First-principles data

B1 lead(II) sulfide, Cu dopant on a Pb site, 25% Cu substitution; rVV10; calculated largest gap near EF 0.216 eV; calculated electronic gap between occupied and empty levels 0.000 eV; vs experimental value: undoped PbS (NaCl type, Fm-3m): band gap = 0.42 eV
MgPt2In [P4/mmm], Zn substituting for In, 1 in 8; r2SCAN; unit cell dimension a 4.170 angstrom; c-axis lattice parameter 3.746 angstrom; average bond length at the dopant site (12 nearest neighbors) 2.803 angstrom; change in cell volume per atom -1.343 %
Mg2ZnN2 [I4/mmm], (100) surface, 9.4 Å film; PBEsol; E_vac − EF 3.6 eV
In1 La3 Mg2 [P4/mmm, #123], (110) facet, 11.0 Å thick film; PBEsol; surface energy per unit area 0.8 J/m^2
behoite (BeH2O2), P dopant on an O site (site 2 of 2), 1/16 substitution; r2SCAN (remark: doubtful: the cell isn't fully relaxed); calculated largest gap near EF 2.166 eV; calculated electronic gap between occupied and empty levels 1.532 eV
Ba2 F6 Ni1 [P-3m1, #164]; LDA+U (remark: doubtful); effective mass of electrons 4.41 mₑ
GaAl4P2As3 [R3m]; r2SCAN; unit cell dimension a 3.956 angstrom; c-axis lattice parameter 48.46 angstrom
Sn2 Sr5 [C2/c, #15]; BEEF-vdW (remark: doubtful: it includes the strain energy of another functional's geometry); E_f -0.5 eV/atom